Crystal & Case & Functional & Remark & NQCC C_Q for Ga-71 [MHz] & EFG asymmetry parameter η \\
\hline
amorphous In-Ga-Zn-O (In:Ga:Zn = 3:1:2) & Ga atom (neighbours O at 1.81, 1.84, 1.86 and 1.87 Å; nearest metal Zn at 3.00 Å; 3.27 Å from the defect) at interstitial H (charge +1; as a hydroxyl; nearest metals In at 2.5 Å, Zn at 2.5 Å, Zn at 2.5 Å, Ga at 2.7 Å and Ga at 3.0 Å) & LAK on r²SCAN geometries & such values missed their lab check; a learned potential made the glass & -14.6 & 0.86 \\